Computed values

PBEsol on HSE06 geometries predicts that zinc replacing aluminum adjacent to hafnium replacing aluminum in aluminum nitride (AlN) (charge +1, spin 1/2, about Cs symmetry, nucleus: Al with 4 N at 1.87 to 1.90 Å, 1.9 Å from the atom with the most spin, mean of 2 alike) has a ²⁷Al nuclear quadrupole coupling constant (NQCC) of 4.23 MHz and a Voronoi atomic spin population ρ of 0.000 electrons.
r2SCAN on HSE06 geometries predicts that silicon replacing aluminum adjacent to hafnium replacing aluminum in θ-aluminium oxide (C2/m, monoclinic) (charge +1, spin 1/2, on the Al site with 4 O at a mean 1.77 Å and the Al site with 6 O at a mean 1.93 Å, about Cs symmetry, nucleus: Al with 6 O at 1.84 to 2.01 Å, 4.38 Å from the atom with the most spin) (remark: this charge is never the stable one; the sign means little, as η is near 1) has a ²⁷Al nuclear quadrupole coupling constant (NQCC) of -4.45 MHz.